Calculated properties

According to r2SCAN, a (2 0 1̄)-oriented Sc₂GeO₅ surface in C2/c has a surface energy of 1.12 J m⁻². According to r2SCAN, a (1 0 1)-oriented MgNb₂O₄ surface in Pnnm has a surface energy of 1.83 J m⁻². At the r2SCAN+rVV10 level, a (011̄2)-oriented molybdenum tetraboride surface in R3̄m shows a surface energy of 3.06 J m⁻². According to r2SCAN+rVV10, the (010) surface of Rb2TlP7 in P1 has a surface energy of 0.20 J m⁻². According to r2SCAN, a (1 0 0)-oriented Cs₂HgCdF₆ surface in Fm3̄m (another cut) has a surface energy of 0.50 J m⁻². At the r2SCAN level, a (022̄1)-oriented LaAgTi₂O₆ surface in R32 shows a surface energy of 0.96 J m⁻². According to r2SCAN, a (1 0 3̄)-oriented Gd₂Fe₃Ni₇ surface in C2/m has a surface energy of 2.00 J m⁻². According to r2SCAN, the (11-20) surface of ScNb3O6 in P6322 has a surface energy of 1.88 J m⁻². At the r2SCAN+rVV10 level, the (010) surface of SOF2 in Pca21 shows a surface energy of 0.10 J m⁻². At the r2SCAN level, a (1 0 1)-oriented MoTcB₄ surface in Pmmn shows a surface energy of 2.99 J m⁻². According to r2SCAN+rVV10, a (4 1 1)-oriented CsRu(CN)₃ surface in I4̄3m (remark: may be polar) has a surface energy of 0.90 J m⁻². According to r2SCAN, the (10-11) surface of Na2Li2Zn15 in R-3m has a surface energy of 0.84 J m⁻². According to r2SCAN, the (110) surface of RbIrTaO6 in P4122 has a surface energy of 0.85 J m⁻². At the r2SCAN level, the (10-10) surface of Ti2MoC3 in P63/mmc shows a surface energy of 2.67 J m⁻². At the r2SCAN+rVV10 level, a (112̄0)-oriented LiBe₃NOF₈ surface in R3 shows a surface energy of 0.29 J m⁻². According to r2SCAN, a (1 0 1)-oriented BeZnSn₂As₄ surface in I4̄ (remark: may be polar) has a surface energy of 0.84 J m⁻².